Calculated properties

We ran PBE+D3(BJ) on Mo4S5Te3 (Pm, No. 6) (uniaxial strain ε = +1% along [010]) and found that its calculated E_g is 0.19 eV.
When orthorhombic NiSi (Pnma, No. 62) (-1% equibiaxial strain in (001)) is calculated with rSCAN, the average DOS within approximately ±0.2 eV of the Fermi level is 0.281 states/eV per atom.